Calculations on La2ScAlO6 (C2/m) with PBEsol yield an energy of formation of -3.49 eV/atom.
With r²SCAN+rVV10, we obtain for TiMoReSe6 (No. 8) an energy of formation of -0.78 eV/atom.
With HSE06, we obtain for ScAl3P4S12Se4 (P1) (remark: doubtful: it includes the strain energy of another functional's geometry) an energy of formation of -0.66 eV/atom.
With r²SCAN, we obtain for Mg7Sn (P-6m2) an energy of formation of -0.04 eV/atom.
Calculations on WCo3Al2 (No. 123) with MS2 (remark: doubtful: it includes the strain energy of another functional's geometry) yield an energy of formation of -0.39 eV/atom.
Calculations on Sc3Ni (No. 63) with PBEsol yield an energy of formation of -0.25 eV/atom.
With PBEsol, we obtain for Re7Fe (No. 225) an energy of formation of 0.08 eV/atom.
With rev-vdW-DF2, we obtain for SrCaSCl2 (No. 10) an energy of formation of -2.51 eV/atom.
With HSE06, we obtain for ZrNbSnS6 (P3m1) (remark: doubtful: it includes the strain energy of another functional's geometry) an energy of formation of -1.03 eV/atom.
Calculations on HfCoGa2 (No. 63) with PBEsol yield an energy of formation of -0.54 eV/atom.
With mBEEF, we obtain for CeIrAl4Si2 (No. 123) (remark: doubtful) an energy of formation of -0.68 eV/atom.
Calculations on InAu2Sb (No. 123) with LDA yield an energy of formation of 0.01 eV/atom.